Computed values

| Crystal | Symmetry | Theory | Formation enthalpy [eV atom⁻¹] | measured |
|---|---|---|---|---|
| MgHgTe₂ | R3m | PBEsol | -0.47 | - |
| Li₉PN₂ | R-3m | PET-OMAD-S+D3(BJ) (machine-learned potential) | -0.47 | - |
| zinc silicate | Pbam | r²SCAN | -2.09 | Zn2SiO4 (R-3): formation enthalpy = -391.3 kcal/mol (298 K) |
| MgZnGeSiO₆ | R3 | MACE-MPA-0 (machine-learned potential) | -2.28 | - |